When BiLaO3 (Pnma) is calculated with BEEF-vdW (remark: doubtful: it includes the strain energy of another functional's geometry), the E_f is -2.39 eV atom⁻¹.
When Cu2MgCa2 (P-3m1) is calculated with r2SCAN, the unit-cell parameter a is 4.361 angstrom and the lattice parameter c is 8.027 angstrom.
When a neutral Cu vacancy (site 1 of 3) in Cu6TaVTe8 (P-4m2) (32-atom cell) is calculated with AK13, the calculated largest spacing between adjacent energy levels near the Fermi level is 0.988 eV and the calculated E_LUMO − E_HOMO is 0.000 eV.
When an iron-for-cobalt substitution (Fe_Co) (site 2 of 3) in AlCo4W (P-3m1) (1 in 24) is calculated with PBEsol, the unit-cell parameter a is 4.620 angstrom, the lattice parameter c is 7.467 angstrom, the average of the 6 shortest interatomic distances from the doping site is 2.292 angstrom and the relative change in volume per atom is -0.004 %.
We ran r2SCAN on the (100) surface plane of ZnNi2Ca2 (Immm) (8.2 Å film) and found that its surface energy per unit area is 1.01 J/m^2.
We ran rVV10 on a neutral Po-on-Br antisite in ScPoBr (Pmmn) (24-atom cell, from the pure elements) and found that its formation energy is 2.53 eV.
When a neutral Pt vacancy in PtCu6 (R-3) (28-atom cell) is calculated with r2SCAN, the mean outward NN displacement Δr around the defect is -0.055 angstrom and the maximum atomic displacement in the host lattice is 0.066 angstrom.
When the (100) surface plane of InAu3Sb2 (I4/mmm) (5.9 Å film) is calculated with HSE06, the work function is 4.51 eV.